DFT results

At the PBEsol level, the neutral Cr_Ni defect in L12 CrNi3 (cell size N_atoms = 32) (remark: doubtful) shows a mean radial displacement of the defect's first coordination shell (positive outward) of 0.004 angstrom and a maximum change in position of a host atom of 0.033 angstrom. At the HSE06 level, Au8Al(1 0 0) surface in C2/m, #12 (film 8.8 angstroms in thickness) shows a calculated band gap of 0.0 eV. At the r2SCAN level, Sc3BC3(1 1 0) surface in P4/mmm, #123 (film 7.0 angstroms in thickness) shows a density of states N(E) averaged over approximately E_F ± 0.2 eV of 0.118 states/eV per atom. According to HSE06+D3(BJ), a nanosheet of Hf2Zr3Se7Te3 in Cm, #8 (number of layers: 1) has a calculated E_g^dir of 0.479 eV. At the SevenNet-l3i5 (machine-learned potential) level, the Cd_Mn defect in AlB2-type manganese diboride (1-in-8 replacement) shows an energy of substitution of 3.9 eV. According to PBEsol, CaHf2Ir2 in I4/mmm, #139 has a stiffness matrix element C33 of 206.9 GPa, a stiffness matrix element C44 of 30.63 GPa, an isotropic Poisson ratio (VRH) of 0.378, an aggregate compressional wave velocity V_P of 3.848 km s⁻¹, an aggregate shear-wave velocity V_S of 1.706 km s⁻¹ and a Θ_D (elastic) of 206.1 K. According to BEEF-vdW, a (11-20)-oriented slab of PdAgSn2 (≈10 Å thick, Sn → Sb substitution at the outermost Sn sites) has a work function φ of 4.8 eV. According to PBEsol, the Si_Sb defect (site 1 of 2) in CsRbCd2Sb2 in P4mm, #99 (1-in-8 replacement) has an energy of substitution of 1.5 eV. According to HISS, Ga2AlNP2(1 0 0) surface in I-4m2, #119 (film 7.3 angstroms in thickness) has a calculated E_g^dir of 1.988 eV. According to rVV10, the Nb_Ge defect in orthorhombic germanium monosulfide (1-in-16 replacement) has a calculated highest occupied to lowest unoccupied eigenvalue gap of 0.090 eV. At the PBEsol level, Hf2TiNbN4(11-20) surface in R3m, #160 (film 7.8 angstroms in thickness) shows a density of states N(E) averaged over approximately E_F ± 0.2 eV of 0.494 states/eV per atom. At the BEEF-vdW level, In2MnTeO8 in Cmmm, #65 shows a largest on-site spin moment of 2.804 Bohr magnetons. According to MS-B86bl, the neutral V_Mn defect in Hf2MnIr in Fm-3m, #225 (32-site supercell, all Δμ = 0 relative to the elemental phases) (remark: doubtful: it includes the strain energy of another functional's geometry) has a defect formation energy of 0.8 eV. At the r2SCAN level, Ti3PtSi4 in Pm, #6 shows a lattice parameter a of 4.918 angstrom, a b-axis length of 3.712 angstrom and a unit cell dimension c of 6.456 angstrom. According to r2SCAN, a nanosheet of WMoSSe3 has a lattice parameter a of 3.285 angstrom, a b-axis length of 5.684 angstrom and a thickness excluding van der Waals radii of 3.367 angstrom. At the r²SCAN+rVV10 level, the Mn_Zn defect (site 3 of 4) in MgZn2O3 in Amm2, #38 (1-in-8 replacement) shows an energy of substitution of -0.5 eV.